Simulation summary

When the reaction O-Zr(C5H5)(NMe2)2* + OH → O-Zr(C5H5)(NMe2)(OH)* + NMe2 (ligand's substitution by a radical; following O-H* + ZrCp(NMe2)3 → O-Zr(C5H5)(NMe2)2* + HNMe2; the grafted Zr is bonded to two O of the surface) on hydroxylated m-ZrO2(-111) with 4.5 bridging OH groups per nm² (surface supercell of 1.33 nm²) is calculated with RPBE//r²SCAN+rVV10 (remark: not checked against measurements), the E_rxn (separated products vs. separated reactants) is -2.82 eV.
We ran RPBE//rev-vdW-DF2 on the reaction Cu(CF2C(O)CHC(CF3)O)(hfac)* → Cu(CF2C(O)CHC(CF3)O)* + hfac* on Al/Cu-terminated η2-CuAl(001) (axes b < c < a) (hfac: hexafluoroacetylacetonate) (remark: this method puts whole depositions too far uphill) and found that its reaction energy with each species adsorbed separately is -0.60 eV.